* Cd₅Cu₂ (space group #194), uniaxial strain ε = -0.75% along [0001]: GGA-PBE calculated electronic band gap 0.00 eV
* Co2RuO4 (space group Imma), +1% uniaxial strain along [010]: GGA-PBE calculated electronic band gap 0.00 eV
* Se₂V, 2D sheet: HSE calculated electronic band gap 0.99 eV
* GaGe₂S₅Sc (space group #156): r²SCAN (remark: doubtful: the gap is so narrow that the bands may be crossed or inverted) calculated electronic band gap 0.12 eV